Crystal, Space group, Theory, Directional harmonic mean hole mass ⟨1/mh*⟩⁻¹ [m_0]
AgCuHgI4, P222, DFT-PBEsol, 0.478